We ran DFT (r2SCAN) on Ru1 V8 (101) (I4/mmm) (thickness t = 5.6 Å) and found that its work function φ is 3.8 eV.